Computed values

Formula, Case, Method, Remark, Result
α-quartz SiO2(10-10) with 7.6 vicinal silanols per nm², -, r2SCAN ΔSCF on r2SCAN+rVV10 geometries, "its lab check passed, but had no case like this", "binding energy E_b of the 2p3/2 level of interior silicon approximately 5 Å deep (with respect to the vacuum level, aligned to one measured peak) 108.79 eV; binding energy E_b of the 1s level of interior oxygen approximately 5 Å deep (with respect to the vacuum level, aligned to one measured peak) 538.12 eV"
Si(100)-(2×1) with the dangling bond of every dimer atom saturated by one H, "surface Si atom (bonded to H and 2 Si, and to C of the adsorbate; 0.1 Å above the adsorbate-free surface's top heavy atom) beside reacted hexafluorobutadiene (split into C4F5 (on Si) and F (on Si)), coverage 0.85 per nm²", HSE06 ΔSCF on r2SCAN+rVV10 geometries, "its lab check passed, but had no case like this; other products may be lower", "Si 2p3/2 binding energy (referenced to the vacuum level of the adsorbate-free surface, calibrated to one measured line) 104.56 eV; ΔBE(Si 2p3/2) vs. the substrate peak 0.65 eV"
non-crystalline Si3N4 functionalized with NH2 at 4.3 groups/nm² and NH at 4.3 groups/nm², "surface Si atom (bonded to 4 N, and to F of the adsorbate; 1.7 Å below the adsorbate-free surface's top heavy atom) beside intact adsorbed WF6, coverage 0.86 per nm²", PBEsol ΔSCF on r2SCAN+rVV10 geometries, "its lab check passed, but had no case like this; one small patch, and a learned potential made the glass; the surface is metastable, as it has a lower form; partly dissociated, with a bond stretched by over 18%", "Si 2p3/2 binding energy (referenced to the vacuum level of the adsorbate-free surface, calibrated to one measured line) 105.62 eV; ΔBE(Si 2p3/2) vs. the substrate peak 0.51 eV"